{"formula": "tetragonal BaAl2Si2", "sg": "#139", "case": "(001) slab", "xc": "r²SCAN", "surface energy [J/m²]": 0.57}